Computed values

According to r2SCAN+rVV10, dimethylaluminium isopropoxide adsorbed on bare palladium (111) (not dissociated, surface concentration 0.95E14 cm-2) (remark: partly dissociated, with a bond stretched by over 18%) has an energy cost of deforming the surface to its adsorbed geometry of 0.10 eV, a molecular deformation energy on adsorption of 2.55 eV, an adsorbate-surface interaction energy relative to the deformed fragments of -5.19 eV and an Ec^nl contribution to E_ads of -0.77 eV. According to r2SCAN+rVV10 on r2SCAN geometries, the recoil ejection of CuH from the surface of initially bare Cu(111), then modified (added H: 18.2 per nm²) (kick along the outward normal to the group CuH as a whole with ligands that it shared with its neighbours, which has 9 Cu-Cu, 2 Cu-H and 2 H-Cu bonds to the surface and whose Cu lies 0.85 Å below the highest atom, 0.66 nm² cell at 0 K) (remark: the same calculation in r2SCAN missed its lab check on differences between elements' cohesive energies) has a single-point removal energy of neutral CuH with no geometry optimization of 5.16 eV. At the DFT (r2SCAN) level, Al-terminated θ-CuAl2(001)/Ta-terminated TaN(0001) (WC type) coincidence interface with P on the Cu site (area per solute 1.08 nm², supercell with 3:15 surface cells, rotation angle 15°, in-plane strains in TaN of 0.1% and -3.7%) (remark: this method missed its lab check; an idealized interface, with no sites tried inside the TaN; the fracture surfaces are metastable; a lower, rearranged form isn't counted; may depend strongly on the coverage; the host has moments that may be an artifact; the conductor would break within itself first) shows a Rice-Wang change in work of separation per solute atom, solute on the CuAl2 fracture surface (negative if embrittling) of -0.90 eV and a change in work of separation per unit area, solute on the CuAl2 fracture surface of -0.13 J/m^2. At the r2SCAN+rVV10 on rescaled r2SCAN geometries level, one F atom captured by the Nb monovacancy in NbN [P-6m2, No. 187] (F coordinated by 2 Nb and 4 N, vacancy formation energy included, F referenced to F2 gas and removed Nb to elemental Nb) (remark: not checked against measurements) shows a solution energy without ZPE correction of 1.44 eV and a solution energy including r2SCAN zero-point energy of 1.49 eV. According to r2SCAN on r2SCAN+rVV10 geometries, a free-standing (0001) film of 6 cation layers cut from hexagonal (P-3m1) La2O3 (Miller indices w.r.t. a = 3.9, b = 3.9, c = 6.1 Å, 2 by 2 supercell, clean, 1 V_O and 2 Sr_La per 53 Å², dopants in the outermost cation plane) (remark: the same calculation in r2SCAN+rVV10 missed its lab check) has a ΔE_seg from the slab center, negative if favorable of -0.144 eV per Sr. According to HISS, a P vacancy near the interface of pseudomorphic In0.5Ga0.5P on GaAs(001) (0.7 Å into the In0.5Ga0.5P from interface 1, at a site bonded to 3 Ga + 1 In, Fermi level at the VBM of GaAs, against black P) (remark: one site in one model; not converged with the cell's size; not checked against measurements) has a formation energy (q = -1) of 4.54 eV and a formation energy (q = -2) of 6.07 eV. According to PBEsol on HSE06 geometries, a magnesium–vacancy defect pair (Mg_Al–V_Al) in 2H-AlN (charge 0, spin 1, about Cs symmetry, nucleus: Al with 4 N at 1.87 to 1.88 Å, 3.81 Å from the atom with the most spin, mean of 2 alike) (remark: the ground state is unsure; may be spin-contaminated; the isotropic part lacks core polarization) has an isotropic component of the aluminum-27 hyperfine interaction of -11.8 MHz and a ²⁷Al anisotropic hyperfine constant b (A∥ = a + 2b) of 0.55 MHz. At the HSE06-D3(BJ)//r2SCAN+rVV10 with a ωB97M-V cluster correction level, the etch step (*O)SiF3 + COF2(g) → *OCOF + SiF4(g) (COF2 breaking the last Si-O back bond; once the site has reacted with 2 HF) on a-SiO2 (4.1 F/nm²) (reaction site: Si, initial bonds to F: 1.56, 1.57 and 1.57 Å, to O: 1.60 Å, bond broken: 1.60 Å, cell area: 1.45 nm²) (remark: not checked against measurements; one patch of a glass that a learned potential made; one site of one small amorphous model; the surface is metastable, as it has a lower form) shows an energy of adsorption before reaction (negative = favourable) of -0.32 eV, a ΣE(isolated products) − ΣE(isolated reactants) of 0.23 eV and an energy change on forming the adsorbed products from the separated reactants of -0.17 eV.